At the r2SCAN, averaged at 300 K level, proustite (silver orthothioarsenite) shows an avg. m_h* of 0.57 m0.
According to r2SCAN+rVV10, PbTl4Te3 [I4/mcm] has a magnetization M of 0.0 μB per atom.
According to r2SCAN+rVV10, AuS2 [C2/c] has a calculated band-gap energy of 1.0 eV.
According to r2SCAN+rVV10, Hf4NiP2Te2 [P-3m1] has a total solar absorptance of a smooth, flat surface of 50 %, a plasmonic FOM (−Re ε/Im ε) at 1064 nm of 0.00, a 1064 nm reflectivity of 55 %, a T_vis (daylight, 10 nm thick film) of 26 % and a difference in %R between polarizations (λ = 1064 nm) of 9 points.
According to a constant relaxation time in r2SCAN with spin-orbit coupling, PdO2 [Pnnm] (temperature: 600, doping: 21) has an n-type Seebeck coefficient S (CRTA, n = 10²¹ cm⁻³, T = 600 K) of -209 uV/K and a Seebeck coefficient at 600 K and a hole concentration of 10²¹ cm⁻³ in the constant relaxation time approximation of 258 uV/K.
At the r²SCAN level, CaPdGa2 [Cmcm] shows a ρ(300 K) of 23 μΩ·cm.
At the the Bethe-Salpeter equation (on r2SCAN's bands) level, S3O8 [P1] (gap: G0W0) shows a lowest singlet exciton binding energy from the Bethe–Salpeter equation of 3.298 eV, an energy of the first bright exciton relative to the lowest singlet exciton of 0.000 meV, an E(first non-dark singlet) − E(S_1) of 0.000 meV, a total oscillator strength density of the lowest-lying bright exciton of 0.46 per nm³, a lowest bright exciton oscillator strength for optimally polarised light of 1.4 per nm³ and a ΔE_ST of 1061.8 meV.
At the r2SCAN+rVV10 level, HgSr2N [P-3m1] shows an atomic volume of 25 Å3/atom.
At the GGA-PBEsol level, AuSrSb [P-6m2] shows a calculated band-gap energy of 0.0 eV.
According to HSE, zirconium(III) chloride [C2/m] has a calculated smallest direct band-gap energy E_g,dir of 1.48 eV.
At the PBEsol with the coupling to phonons level, GaAg5O2 [P-3m1] shows a Sommerfeld coefficient of 3.69 mJ/(mol K²).
At the linear response in r2SCAN level, Al2Y3Si4 [P-6m2] shows a λ_ep of 0.64.
At the r2SCAN+D4 level, AlI2Br [C2/m] shows an atomic volume of 41 Å3/atom.
At the rev-vdW-DF2 level, NaSb3F10 [P63] shows a magnetization M of 0.0 μB per atom.
At the r²SCAN level, Ag2BaGeSe4 [I222] shows a m*_DOS,e of 0.455 m0, a m*_e along the lightest axis of 0.386 m0, a largest principal value of the conduction-band effective mass tensor of 0.551 m0, a vertical energy gap from the conduction band edge to the next band up of 2.03 eV, a DOS effective mass m_d* for holes of 0.40 m0 and a smallest principal effective mass of holes of 0.325 m0.
According to r2SCAN+rVV10, Ho2SbTe [P-6m2] has a formation enthalpy of -1.4 eV atom⁻¹.